First-principles data

At the r2SCAN level, Na15CuSi16O16N16 [P1] shows a stabilisation energy of the self-trapped hole relative to the delocalised hole of 1.26 eV and a depth of the hole polaron level of 2.42 eV.

According to r2SCAN, Sr2Sb2O7 [#74] has a stabilisation energy of the self-trapped hole relative to the delocalised hole of 0.48 eV and a depth of the hole polaron level of 1.53 eV.

At the r2SCAN level, Be6BCl3F12 [#160] shows a stabilisation energy of the self-trapped hole relative to the delocalised hole of 0.58 eV and a depth of the hole polaron level of 1.68 eV.

At the r²SCAN+rVV10 level, B6O3N4 [#157] (remark: no self-trapped carrier was found) shows a stabilisation energy of the self-trapped hole relative to the delocalised hole of 0.00 eV.

At the r2SCAN level, Na2CN2 [#12] shows a stabilisation energy of the self-trapped hole relative to the delocalised hole of 0.54 eV and a depth of the hole polaron level of 1.36 eV.

According to r²SCAN+rVV10, Ga3KCl8 [#13] has a stabilisation energy of the self-trapped hole relative to the delocalised hole of 1.14 eV and a depth of the hole polaron level of 2.73 eV.

According to r²SCAN+rVV10, Al2YbSe4 [#66] (remark: no self-trapped carrier was found) has a stabilisation energy of the self-trapped hole relative to the delocalised hole of 0.00 eV.

According to r²SCAN+rVV10, GaCl3 [#162] has a stabilisation energy of the self-trapped hole relative to the delocalised hole of 0.79 eV, a depth of the hole polaron level of 2.68 eV and a hole hopping activation energy Ea of 0.11 eV.

According to r2SCAN, orthorhombic KSCN has a stabilisation energy of the self-trapped hole relative to the delocalised hole of 0.30 eV and a depth of the hole polaron level of 0.96 eV.

At the r2SCAN level, Bi5Y3O12 [#217] shows a stabilisation energy of the self-trapped hole relative to the delocalised hole of 0.55 eV and a depth of the hole polaron level of 1.36 eV.

According to r2SCAN, Na4Ga3Ge3O13H [#161] has a stabilisation energy of the self-trapped hole relative to the delocalised hole of 1.55 eV and a depth of the hole polaron level of 3.07 eV.

At the r2SCAN level, VZnMgBiO6 [#40] shows a stabilisation energy of the self-trapped hole relative to the delocalised hole of 0.40 eV and a depth of the hole polaron level of 0.88 eV.

According to r²SCAN+rVV10, Sb2O3 [Pnma] has a stabilisation energy of the self-trapped hole relative to the delocalised hole of 0.36 eV and a depth of the hole polaron level of 1.21 eV.

According to r2SCAN, MgS2O3 [#62] has a stabilisation energy of the self-trapped hole relative to the delocalised hole of 1.20 eV and a depth of the hole polaron level of 2.48 eV.

At the r2SCAN level, GaRb2O2F [#33] shows a stabilisation energy of the self-trapped hole relative to the delocalised hole of 0.73 eV and a depth of the hole polaron level of 1.76 eV.

According to r2SCAN, AlCuCs2Cl6 [#2] has a stabilisation energy of the self-trapped hole relative to the delocalised hole of 1.19 eV and a depth of the hole polaron level of 2.16 eV.